InAlO3(010) (Cc), 12.1 Å film by RPBE → valence band maximum below the vacuum level 6.37 eV
zinc-blende CdSe(110) (F-43m), 13.2 Å film by PBE+D3(BJ) → valence band maximum below the vacuum level 5.71 eV [experiment: CdSe (wurtzite, P63mc): ionisation energy = 6.62 eV ((110) face, photothreshold)]
ScAlN2 (P3m1), (11-20) surface, 10.0 Å film by GGA-PBE → valence band maximum below the vacuum level 4.03 eV
scheelite-type AgReO4(001), 11.6 Å film by r2SCAN meta-GGA → valence band maximum below the vacuum level 7.39 eV
KAlTi2O6 (Amm2), (110) surface, 6.4 Å film by r2SCAN meta-GGA → valence band maximum below the vacuum level 3.98 eV
ZnGeN2(11-20) (R3m), 4.8 Å film by r2SCAN meta-GGA → valence band maximum below the vacuum level 5.75 eV
In2AlNP2 (P3m1), (11-20) surface, 7.7 Å film by HSE06 hybrid DFT → valence band maximum below the vacuum level 5.77 eV
alpha-cristobalite SiO2 (P41212), (001) surface, 5.3 Å film by TPSS → valence band maximum below the vacuum level 7.98 eV [experiment: SiO2 (amorphous): ionisation energy = 9.4 eV]
SnGeBi4Te8 (Cm), 2D sheet, 1 layer by HSE06@PBE (remark: doubtful) → valence band maximum below the vacuum level 5.28 eV
CdZn2SSe2(010) (Cm), 6.1 Å film by DFT-LDA → valence band maximum below the vacuum level 6.01 eV
WMoTe4 (C2/m), 2D sheet, 2 layers by HSE06@PBE → valence band maximum below the vacuum level 4.83 eV
GeSnO4(001) (P21/c), 7.7 Å film by r²SCAN+D3(BJ)-ATM → valence band maximum below the vacuum level 7.60 eV
wurtzite CdTe(10-10), 15.9 Å film by GGA-PBEsol → valence band maximum below the vacuum level 5.27 eV [experiment: CdTe (F-43m): ionisation energy = 5.9 eV (photoemission threshold)]
SrLaGaO4 (I4mm), (100) surface, 3.8 Å film by LAK → valence band maximum below the vacuum level 4.84 eV
HgZnSeTe(11-20) (P3m1), 4.3 Å film by LAK → valence band maximum below the vacuum level 5.80 eV
MnO2, (100) thin film, about 9 Å thick by r2SCAN meta-GGA (remark: not the ground state) → valence band maximum below the vacuum level 7.20 eV